Q: What does hybrid DFT (HSE06) give for one Cl atom replacing one O atom in a-InGaZnO4 at a reduced density of 4.75 g/cm³ (oxygen site, original nearest neighbors: Ga 1.83 Å, Zn 2.00 Å, In 2.06 Å) (remark: a learned potential made the glass; not checked against measurements; one site in one model)?
A: The V_O filling energy per ½Cl2 (charge 0 vacant, +1 occupied, ε_F at the CBM, negative if energy is released) is -1.98 eV and the V_O filling energy per ½Cl2 (charge +2 vacant, +1 occupied, ε_F at the CBM, negative if energy is released) is -2.79 eV.